PBE+D3 gives monoclinic Al2GaIn3N6 in Cm (remark: doubtful: it includes the strain energy of another functional's geometry) a formation energy of -0.44 eV per atom.